DFT results

monoclinic Ba5Fe3W2O15 (C2/m); r2SCAN+U; mean Bader charge (Ba): 1.59 e; mean Bader charge (Fe): 1.77 e; mean Bader charge (W): 3.14 e; mean Bader charge (O): -1.30 e